DFT results

Formula  Symmetry  System  Functional  Remark  Mean density of states in a window of roughly ±0.2 eV centred on E$_{F}$ [states/eV per atom]
PdAu2Al6  Immm  (001) surface, 6.3 Å film  r2SCAN+rVV10  doubtful  0.407
BaPd2InGe  P4/nmm  -  HSE06  -  0.520
BaPt$_{2}$GeBi  P2$_{1}$/m  -  HSE06  -  0.288
Ag$_{2}$RhBr$_{6}$  P$\bar{3}$1m  ultrathin sheet, 2L  LDA  -  1.013